Simulation summary

When CCH2CHCCCHCHC adsorbed on Ir(100) is calculated with optB88-vdW//rev-vdW-DF2 (remark: the same calculation in rev-vdW-DF2 missed its lab check), the E_f (vs. CH4(g), H2(g)) is 6.88 eV.
When SiHCH3/HfSi(210) (Si termination, lattice parameters b < c < a) is calculated with r2SCAN+rVV10//rev-vdW-DF2 (remark: the same calculation in rev-vdW-DF2 missed its lab check), the reaction energy to form it from the gases CH4, SiH4 and H2 is -0.50 eV.